Computed values

| Crystal | Symmetry | Functional | Remark | Energy relative to the composition-weighted average of PbZnSe2 and PbZnTe2 in their R3m forms [meV/atom] |
|---|---|---|---|---|
| Pb3Zn3TeSe5 | Cm | HSE06 hybrid DFT | doubtful: it includes the strain energy of another functional's geometry | -4.663 |